[linear response in PBEsol] Au3Li2Sn [#164]: electron-phonon coupling λ = 0.56
[linear response in PBEsol] CdCuRa2 [#160]: electron-phonon coupling λ = 0.29
[linear response in PBEsol] Be4Cu3Pt [#229]: electron-phonon coupling λ = 0.61
[linear response in PBEsol] CaLa3P2Te2 [#166]: electron-phonon coupling λ = 0.14